When Ta on Si's site in 3C-SiC (F-43m) (charge +1, no free-carrier scattering, 1e20 defects/cm³) is calculated with r2SCAN + T-matrix and Boltzmann transport (remark: this method missed its lab check on dopants that give free carriers; the defect's scattering is probably a little low), the LTC at room temperature with a 20 nm boundary MFP is 29.9 W m⁻¹ K⁻¹, the LTC at room temperature with a 100 nm boundary MFP is 63.0 W m⁻¹ K⁻¹ and the LTC at room temperature with a 1000 nm boundary MFP is 93.3 W m⁻¹ K⁻¹.
We ran PBEsol (partly with r2SCAN force constants) + T-matrix and Boltzmann transport on an Y(C) center in cubic diamond (C) (defects of charge -1, ignoring scattering from mobile carriers) (remark: the same calculation in r2SCAN missed its lab check on dopants that give free carriers; from a small supercell, whose images affect the defect strongly) and found that its κ_ph (T = 300 K, n_def = 1 × 10¹⁷ cm⁻³) is 2290 W m⁻¹ K⁻¹, its k_L (300 K, defect conc. 1e18 cm⁻³) is 2100 W m⁻¹ K⁻¹, its κ_lat(300 K) at a defect concentration of 1×10¹⁹ cm⁻³ is 1350 W m⁻¹ K⁻¹ and its κ_latt(300 K) at a defect concentration of 1×10²⁰ cm⁻³ is 385 W m⁻¹ K⁻¹.